First-principles data

gaseous Ru(C5H5)2, from the crystal with space group Pnma, 4 formula units per primitive cell | rev-vdW-DF2 | total dipole moment 0.00 D | lowest harmonic vibrational frequency 35 cm^-1 | mean r(Ru–C) 2.183 Å
gaseous CrO2Cl | ωB97X-D3(BJ) | permanent dipole moment 0.92 D
silicon–indium neutral-atom pair in isolation, lowest state identified, negative values mean the indium end is negative | scalar-relativistic r2SCAN | net electric dipole at a pair distance of 0.25 Å -1.88 D | net electric dipole at a pair distance of 0.3 Å -0.96 D | net electric dipole at a pair distance of 0.35 Å -1.11 D | net electric dipole at a pair distance of 0.4 Å -1.08 D | net electric dipole at a pair distance of 0.45 Å 1.49 D | net electric dipole at a pair distance of 0.5 Å 1.51 D
hydrogen–cadmium neutral-atom pair in isolation, lowest state identified, negative values mean the cadmium end is negative | scalar-relativistic r2SCAN | net electric dipole at a pair distance of 0.05 Å -0.16 D | net electric dipole at a pair distance of 0.07 Å -0.16 D | net electric dipole at a pair distance of 0.1 Å -0.18 D | net electric dipole at a pair distance of 0.125 Å -0.20 D | net electric dipole at a pair distance of 0.15 Å -0.22 D | net electric dipole at a pair distance of 0.2 Å -0.22 D
gaseous GaCl2(NMe2), name: dichloro(dimethylamido)gallium | ωB97M-V without VV10//ωB97X-D3(BJ) | total dipole moment 2.61 D
gaseous HfCl2(NMe2)2, name: dichlorobis(dimethylamido)hafnium | ωB97M-V without VV10//ωB97X-D3(BJ) | total dipole moment 3.59 D
gaseous MoCp(allyl), name: (allyl)(cyclopentadienyl)molybdenum | ωB97M-V without VV10//ωB97X-D3(BJ) (remark: a ground state's spin is unsure) | total dipole moment 1.74 D
gaseous [GaMe]2 | PBE0-D3(BJ) | permanent dipole moment 1.02 D | HOMO energy level -5.56 eV | calculated HOMO-LUMO energy gap 3.42 eV | vibrational zero-point energy 181.8 kJ/mol | standard entropy S° at 298 K 380 J/(mol K) | ω of the strongest IR band (harmonic) 579 cm^-1
gaseous Mo(C5H4tBu)2(S2), from the crystal with space group P21/c, 4 formula units per primitive cell | rev-vdW-DF2 | total dipole moment 5.01 D | mean r(Mo–S) 2.450 Å | mean r(Mo–C) 2.330 Å
gaseous MgClBr, name: bromochloromagnesium | ωB97M-V without VV10//ωB97X-D3(BJ) | total dipole moment 0.16 D
gaseous MoO2H2, name: dihydridodioxomolybdenum | ωB97M-V without VV10//ωB97X-D3(BJ) | total dipole moment 2.30 D
gaseous MgFCl, name: chlorofluoromagnesium | ωB97M-V without VV10//ωB97X-D3(BJ) | total dipole moment 0.07 D
gaseous CH3CH(CH3)NCCHNC(CH3)CH3 | PBE0-D3(BJ) | permanent electric dipole moment 1.89 D | HOMO energy level -5.86 eV | calculated HOMO–LUMO energy gap 5.45 eV | E_ZPE 543.9 kJ/mol | standard entropy S° at 298 K 455 J/(mol K)
niobium–technetium neutral-atom pair in isolation, lowest state identified, negative values mean the technetium end is negative | scalar-relativistic r2SCAN | net electric dipole at a pair distance of 0.7 Å -2.04 D | net electric dipole at a pair distance of 0.8 Å -0.55 D | net electric dipole at a pair distance of 0.9 Å -1.10 D | net electric dipole at a pair distance of 1 Å -1.25 D | net electric dipole at a pair distance of 1.1 Å -1.04 D | net electric dipole at a pair distance of 1.2 Å -0.81 D
lithium–sodium neutral-atom pair in isolation, lowest state identified, negative values mean the sodium end is negative | scalar-relativistic r2SCAN | net electric dipole at a pair distance of 1.2 Å 0.79 D | net electric dipole at a pair distance of 1.3 Å 0.66 D | net electric dipole at a pair distance of 1.4 Å 0.54 D | net electric dipole at a pair distance of 1.5 Å 0.44 D | net electric dipole at a pair distance of 1.6 Å 0.34 D | net electric dipole at a pair distance of 1.8 Å 0.21 D
gaseous MoCl4O, the monomer of Mo2O2Cl8, from the crystal with space group P-1, 1 formula unit per primitive cell | rev-vdW-DF2 | total dipole moment 0.35 D | lowest harmonic vibrational frequency 37 cm^-1
gaseous Si(NMe2)4 | PBE0-D3(BJ) | permanent dipole moment 0.00 D | HOMO energy level -5.83 eV | calculated HOMO-LUMO energy gap 5.56 eV | vibrational zero-point energy 872.4 kJ/mol | standard entropy S° at 298 K 561 J/(mol K) | ω of the strongest IR band (harmonic) 2972 cm^-1
gaseous GeHMe, name: hydrido(methyl)germanium | ωB97M-V without VV10//ωB97X-D3(BJ) | total dipole moment 0.65 D
gaseous InH3(NH3), name: amminetrihydridoindium | ωB97M-V without VV10//ωB97X-D3(BJ) | total dipole moment 4.69 D
gaseous ScHBr2 | ωB97X-D3(BJ) | permanent dipole moment 0.44 D
an isolated pair of neutral Se and Sr atoms, lowest electronic state found, positive if the Sr end is positive | scalar-relativistic r2SCAN | net electric dipole at a pair distance of 0.3 Å -0.40 D | net electric dipole at a pair distance of 0.35 Å -3.18 D | net electric dipole at a pair distance of 0.4 Å 1.38 D | net electric dipole at a pair distance of 0.45 Å 1.65 D | net electric dipole at a pair distance of 0.5 Å 1.40 D | net electric dipole at a pair distance of 0.6 Å 2.18 D
palladium–tin neutral-atom pair in isolation, lowest state identified, negative values mean the tin end is negative | scalar-relativistic r2SCAN | net electric dipole at a pair distance of 1.4 Å 1.02 D | net electric dipole at a pair distance of 1.5 Å 0.66 D | net electric dipole at a pair distance of 1.6 Å 0.78 D | net electric dipole at a pair distance of 1.8 Å 0.49 D | net electric dipole at a pair distance of 2 Å 0.48 D | net electric dipole at a pair distance of 2.2 Å 0.65 D
chlorine–lanthanum neutral-atom pair in isolation, lowest state identified, negative values mean the lanthanum end is negative | scalar-relativistic r2SCAN | net electric dipole at a pair distance of 1.2 Å 3.29 D | net electric dipole at a pair distance of 1.3 Å 1.47 D | net electric dipole at a pair distance of 1.4 Å -2.15 D | net electric dipole at a pair distance of 1.5 Å -1.20 D | net electric dipole at a pair distance of 1.6 Å -0.37 D | net electric dipole at a pair distance of 1.8 Å -0.09 D
gaseous Mo(OH)Cl4I | ωB97X-D3(BJ) | permanent dipole moment 1.80 D